Computed values

Calculations on N on Te's site in trigonal Te (P3121) (in the growth that favours it most, with chemical potentials relative to the elements of -1.03 eV for N and 0 eV for Te) with r2SCAN+rVV10 with HSE06 band edges + a hydrogenic model with r2SCAN's band mass (remark: an unsure finite-size correction; not checked against measurements) yield a formation energy in the 0 charge state with the Fermi level at the valence band maximum of 4.09 eV.

With r2SCAN with HSE06 band edges, we obtain for Si on Ta's site in B-Ta2O5 (C2/c) (in the growth that favours it most, with chemical potentials relative to the elements of -6.86 eV for Si and -8.07 eV for Ta) (remark: not checked against measurements) a formation energy in the +3 charge state with the Fermi level at the valence band maximum of -1.19 eV, a formation energy in the +2 charge state with the Fermi level at the valence band maximum of 0.86 eV, a formation energy in the +1 charge state with the Fermi level at the valence band maximum of 2.38 eV, a formation energy in the -1 charge state with the Fermi level at the valence band maximum of 4.49 eV and a defect formation energy E^f for a mid-gap Fermi level of 2.12 eV.

With r2SCAN with HSE06 band edges, we obtain for a Mg interstitial in Al1 As1 (dopant-favourable growth limit, μ_Mg − μ_Mg(elemental) = -0.49 eV) (remark: a lower state may be missing; not checked against measurements) a formation energy in the +2 charge state with the Fermi level at the valence band maximum of -0.44 eV, a formation energy in the +1 charge state with the Fermi level at the valence band maximum of 1.62 eV and a defect formation energy E^f for a mid-gap Fermi level of 1.65 eV.

Calculations on Mg at the In position in In1 P1 (dopant-favourable growth limit, (Δμ_Mg, Δμ_In) = (-1.23, -0.52) eV with respect to the elements) with r2SCAN+rVV10 with HSE06 band edges (remark: not checked against measurements) yield a formation energy in the -1 charge state with the Fermi level at the valence band maximum of 1.25 eV and a defect formation energy E^f for a mid-gap Fermi level of 0.54 eV.

With r2SCAN with HSE06 band edges + a polaron self-interaction correction, we obtain for Y on Sc's site in ScAl7N8 (Cm) (an ordered alloy, in the growth that favours it most, with chemical potentials relative to the elements of -2.89 eV for Y and -3.33 eV for Sc) (remark: the host itself is unstable; the chemical potentials are unsure; not checked against measurements) a formation energy in the +1 charge state with the Fermi level at the valence band maximum of 0.26 eV.

Calculations on Si at the O position in O1 Zn1 (dopant-favourable growth limit, (Δμ_Si, Δμ_O) = (-2.73, -3.28) eV with respect to the elements) with r2SCAN with HSE06 band edges + a hydrogenic model with r2SCAN's band mass (remark: not checked against measurements) yield a formation energy in the +1 charge state with the Fermi level at the valence band maximum of 3.49 eV and a formation energy in the 0 charge state with the Fermi level at the valence band maximum of 6.00 eV.

Calculations on Te at the Ge position in tetragonal Ge1 Si3 (P-4m2) (ordered alloy, under the most favorable growth conditions for the defect, Δμ_Te = -0.21 eV and Δμ_Ge = 0 eV relative to the elemental phases) with r2SCAN with HSE06 band edges (remark: not checked against measurements) yield a formation energy in the +2 charge state with the Fermi level at the valence band maximum of 1.08 eV, a formation energy in the +1 charge state with the Fermi level at the valence band maximum of 1.71 eV and a defect formation energy E^f for a mid-gap Fermi level of 2.00 eV.

Calculations on B at the Zn position in Se1 Zn1 (dopant-favourable growth limit, (Δμ_B, Δμ_Zn) = (-0.17, -1.4) eV with respect to the elements) with r2SCAN with HSE06 band edges (remark: not checked against measurements) yield a formation energy in the +1 charge state with the Fermi level at the valence band maximum of 0.18 eV, a formation energy in the -1 charge state with the Fermi level at the valence band maximum of 5.06 eV and a defect formation energy E^f for a mid-gap Fermi level of 1.39 eV.